Simulation summary

InAl2P3 (P3m1), (11-20) slab, 6.0 Å film; HSE06@PBE; ionization energy 6.0 eV
titanium dioxide (TiO2) (Pnma), (010) slab, 3.7 Å film; HSE06; ionization energy 8.9 eV [lab value: TiO2 (anatase, I41/amd): ionisation energy = 7.3 eV (valence band maximum relative to vacuum)]
Sb4S3Te3, sheet; HSE06@PBE (remark: doubtful); ionization energy 5.3 eV
In2TeSe (R3m), sheet, 3 layers; r²SCAN+D4 (remark: doubtful); ionization energy 5.0 eV
MgZnO2 (Cm), (010) slab, 5.0 Å film; HSE06@PBE; ionization energy 7.1 eV
B2 cesium bromide, (110) slab, 12.0 Å film; PBEsol; ionization energy 5.2 eV [lab value: CsBr (Pm-3m): ionisation energy = 7.29 eV (photoelectric threshold)]
CuPt-ordered GaAlAs2, (11-20) slab, 6.0 Å film; HSE06@PBE; ionization energy 5.5 eV
Ga5P3As2 (R3m), (11-20) slab, 4.0 Å film; PBE; ionization energy 5.4 eV
Sn3CGe2 (P3m1), (11-20) surface, 4.1 Å film; LDA; ionization energy 4.8 eV
MgHgSeTe (R3m), (11-20) slab, 6.7 Å film; PBEsol; ionization energy 5.4 eV
Si3GeSn2 (Imm2), (100) surface, 8.3 Å film, hydrogen-capped; RPBE; ionization energy 4.4 eV
PbSb2Te4 (R-3m), sheet, 2 layers; LDA; ionization energy 5.1 eV
Al5P2As3 (R3m), (11-20) slab, 4.0 Å film; PBEsol; ionization energy 5.8 eV
orthorhombic distrontium silicide, (010) slab, 10.3 Å film; PBEsol; ionization energy 2.6 eV
Sn2SbCl (R-3m), (11-20) slab, 4.5 Å film; PBE; ionization energy 4.4 eV
boron nitride (BN), Si at the N position in a sheet, 1 in 16; HSE06@PBE (remark: doubtful); ionization energy 6.0 eV
TiPtSi (Pnma), (010) slab, 3.8 Å film; HSEsol; ionization energy 4.6 eV
hafnium titanate (HfTiO4) (Pc), (010) slab, 15.8 Å film; LAK; ionization energy 8.4 eV
NaCl-type sodium iodide, (110) slab, 11.3 Å film; HSE06; ionization energy 6.3 eV [lab value: NaI (Fm-3m): ionisation energy = 7.26 eV (photoelectric threshold)]
wurtzite gallium nitride, (10-10) slab, 5.6 Å film; LDA; ionization energy 6.1 eV [lab value: GaN (P63mc): ionisation energy = 7.5 eV (p-type; sum of electron affinity and band gap)]
alumina (Al2O3) (R3m), (11-20) slab, 7.5 Å film; PBE; ionization energy 6.6 eV
Ga2Al3As4Sb (R3m), (11-20) slab, 8.1 Å film; PBE+D4; ionization energy 5.1 eV
silica (SiO2), slab model of the (001) surface, about 9 Å thick, with Se for the outermost O; PBEsol; ionization energy 6.5 eV
ZnGePAs (R3m), (11-20) slab, 3.9 Å film; PBEsol; ionization energy 5.5 eV
potassium tetrafluorogallate (KGaF4) (I-4m2), (100) slab, 7.4 Å film; HSE06; ionization energy 10.3 eV
diamond cubic silicon, (111) slab, 15.8 Å film, hydrogen-capped; PBEsol; ionization energy 4.7 eV
rutile GeO2 (P42/mnm), (100) surface, 6.7 Å film; r2SCAN; ionization energy 8.9 eV
zirconium disulfide (ZrS2), 2D slab; PBEsol; ionization energy 6.3 eV
In2Ga4SeS5 (Cm), 2D slab, 2 layers; PBE+D3(BJ) (remark: doubtful); ionization energy 5.8 eV
CdAs, (010) film, about 8 Å thick, with P for the outermost As; PBEsol; ionization energy 4.8 eV
YCrO3 (Pnma), (100) surface, 5.5 Å film; PBEsol (remark: not the ground state); ionization energy 3.8 eV
InGaSe2 (R3m), 2D slab, 2 layers; PBEsol+D3(BJ) (remark: doubtful); ionization energy 5.3 eV